When SrMg3Au3 in P63/m is calculated with r²SCAN, the nearest neighbours (Mg–Au) is 2.71 Å and the nearest neighbours (Sr–Au) is 3.11 Å. We ran r²SCAN on CuGeIrS₄ in Imma, #74 and found that its electron mass (along a) is 0.45 m_e, its electron mass (along c) is 0.46 m_e and its electron mass (along b) is 0.73 m_e. We ran r2SCAN + SOC on Cd₈Te₇Se in F4̄3m, #216 and found that its valence spin splitting is 0.00 meV and its conduction spin splitting is 0.00 meV. We ran r²SCAN on Ga₉InMg₂ in P4/mmm, #123 and found that its energy of formation is 0.0 eV/atom. We ran r²SCAN on AlCo₄CuSe₈ in F4̄3m, #216 and found that its energy of formation is -0.5 eV/atom. When Al₂AuHf in P4/mmm, #123 is calculated with r²SCAN, the permittivity at 633 nm (ε1) is 1.2 and the permittivity at 633 nm (ε2) is 19. When Sr2FeMoO6 in C2/m is calculated with r2SCAN+U, the colour CIELAB (L*) is 44, the colour CIELAB (a*) is -2, the colour CIELAB (b*) is -10 and the colour CIELAB (C*) is 11. When Ti₃La₃O₈Se₂ in P2₁/m, #11 is calculated with r2SCAN+U, the bulk over shear modulus is 2.19, the longitudinal sound speed is 5.63 km/s, the transverse sound speed is 3.00 km/s, the mean sound speed is 3.35 km/s, the Debye temperature is 397 K and the minimum lattice thermal conductivity is 1.0 W/(m K). We ran r2SCAN + SOC on Ag2CuBr2Cl in Cmc21 and found that its valence spin splitting is 8 meV, its conduction spin splitting is 0.00 meV and its conduction spin splitting coefficient α is 0.06 eV Å. We ran r²SCAN on PdLa₂O₂ in I4/mmm, #139 and found that its gap slope with pressure is 55.0 meV/GPa, its computed gap slope with log volume is -3.53 eV, its computed least direct gap slope with log volume is -0.99 eV and its hydrostatic bulk modulus is 64.2 GPa. When CsFeC₂O₆ in R3̄, #148 is calculated with r2SCAN+U shifted to the HSE06 gap, the refractive index at long wavelengths is 1.74, the electronic permittivity is 3.02, the refractive index at 589 nm is 1.79, the birefringence at long wavelengths is 0.201, the birefringence at 589 nm is 0.228 and the Abbe number is 18. When Ni2TeSe in Amm2 is calculated with r²SCAN, the states at Fermi level with spin-orbit coupling is 0.52 per eV per atom. When CuPd₇P₂ in I4/mmm, #139 is calculated with r²SCAN, the states at the Fermi level per eV per atom of its element (Pd 4d) is 0.31, the states at the Fermi level per eV per atom of its element (Cu 3d) is 0.30 and the states at the Fermi level per eV per atom of its element (P 3p) is 0.52. We ran r2SCAN+rVV10 on In3ThCl7 in Cm and found that its electrons per atom (filled shells, Cl 3p) is 5.4 and its band centre from the valence band top (filled shells, Cl 3p) is -2.89 eV. We ran r²SCAN on PaBa₃Li₂O₆ in P3̄m1, #164 and found that its interband ε2 (0.5 eV) is 0.01, its interband ε2 (0.75 eV) is 0.54, its interband ε2 (1 eV) is 0.59, its interband ε2 (1.25 eV) is 0.31, its interband ε2 (1.5 eV) is 0.15 and its interband ε2 (2 eV) is 0.13. When RbErBeF6 in P21/m is calculated with r2SCAN shifted to the HSE06 gap, the refractive index at 589 nm (at 53° from a) is 1.46, the refractive index at 589 nm (at 29° from c) is 1.46 and the refractive index at 589 nm (along b) is 1.47. We ran r²SCAN on Ir₂LaSb₂ in P4/nmm, #129 and found that its nearest neighbours (Ir–Sb) is 2.59 Å and its nearest neighbours (La–Ir) is 3.45 Å. We ran r²SCAN on In₅Se in C2/m, #12 and found that its elastic constant (C44) is 26.6 GPa, its elastic constant (C55) is 15.7 GPa, its elastic constant (C66) is 5.3 GPa, its elastic constant (C15) is -15.5 GPa, its elastic constant (C25) is 9.9 GPa and its elastic constant (C35) is -1.9 GPa. We ran r²SCAN on Pt₂LaGe₃ in I4/mmm, #139 and found that its states at the Fermi level per eV per atom of its element (La 5d) is 0.82, its states at the Fermi level per eV per atom of its element (La 4f) is 0.12, its states at the Fermi level per eV per atom of its element (Pt 5d) is 0.43, its states at the Fermi level per eV per atom of its element (Ge 4s) is 0.055 and its states at the Fermi level per eV per atom of its element (Ge 4p) is 0.38. We ran r²SCAN on Ir2ZrGe in Cmcm and found that its unscreened plasma energy of free electrons is 3.21 eV, its least unscreened plasma energy over polarisations is 2.49 eV, its lowest plasmon is 22.17 eV, its sunlight absorbed by an opaque piece is 46 %, its daylight through a 10 nm film is 20 % and its width of hyperbolic range is 0.00 eV. When NiHf₂P in P2₁/m, #11 is calculated with r²SCAN, the unscreened plasma energy of free electrons is 3.23 eV, the least unscreened plasma energy over polarisations is 2.06 eV, the lowest plasmon is 19.30 eV, the sunlight absorbed by an opaque piece is 48 %, the daylight through a 10 nm film is 34 % and the width of hyperbolic range is 0.00 eV. We ran r2SCAN+rVV10 shifted to the HSE06 gap on Bi₂KRb₂Cl₉ in P321, #150 and found that its onset of direct absorption at 1 per μm is 4.13 eV, its computed onset above band gap is 0.04 eV, its onset of direct absorption at 10 per μm is 4.35 eV, its direct absorption at 589 nm is 0.00 per μm and its efficiency of an ideal solar cell 0.5 μm thick by direct absorption is 0.0 %. When YNi2Sn in Pmma is calculated with r²SCAN, the mean Bader basin volume (Y) is 15.7 Å³, the mean Bader basin volume (Ni) is 14.3 Å³ and the mean Bader basin volume (Sn) is 27.1 Å³. When ZnIn2 in I4/mcm is calculated with r²SCAN, the nearest neighbours (Zn–Zn) is 2.62 Å and the nearest neighbours (Zn–In) is 2.99 Å.